Simulation summary

OsGa in Pm-3m (at the lattice parameters of FeGa) was studied in r²SCAN, where its mean NN distance equals 2.546 Å and its mean bond length between the Os site and its 8 nearest neighbours equals 2.546 Å.
Hg2ZnSe2Te in I-4m2 was studied in r²SCAN, where its volumetric mass density equals 7.199 g/cm^3, its mean NN distance equals 2.614 Å, its a equals 4.329 Å, its c equals 18.52 Å and its mean bond length between the Hg site and its 4 nearest neighbours equals 2.744 Å.
LiIrS2 in P-3m1 was studied in WC, where its cell volume per atom equals 16 Å^3/atom.
Within r²SCAN, hexagonal-diamond germanium (under biaxial strain of +2.4% in the (0001) plane, other dimensions fixed) is found to have a mean NN distance of 2.485 Å, a shortest Ge–neighbor distance in the first coordination shell of 2.485 Å and a maximum first-shell Ge–neighbour separation r_max of 2.498 Å.
MnNiO2 in Cmmm (at 4 GPa) was studied in DFT-LDA, where its magnetic moment equals 1.1 μ_B/atom.
Rb5AuO2Te in P4/mmm was studied in PET-OMAD-S (machine-learned potential), where its G_VRH equals 9.99 GPa, its aggregate Young's modulus Y (VRH) equals 26.04 GPa, its elastic constant C11 equals 40.25 GPa, its elastic constant C12 equals 9.07 GPa, its elastic constant C13 equals 12.37 GPa and its elastic constant C33 equals 52.56 GPa.
Y2GaAl in P4/mmm was studied in r²SCAN, where its DOS within ~0.2 eV of EF equals 0.359 states/eV per atom, its avg. Fermi velocity vF equals 5.452 10⁵ m/s, its unscreened plasma energy averaged over polarisation directions equals 4.070 eV, its bare in-plane plasma frequency ωp,ab equals 4.078 eV, its Drude ħω_p (c-axis component) equals 4.054 eV and its directionally averaged resistivity–mean free path product equals 20.60 10⁻¹⁶ Ω m².
Within DFT-LDA, W6GeSi in Pm-3 is found to have a formation energy from the elements of 0.0 eV per atom.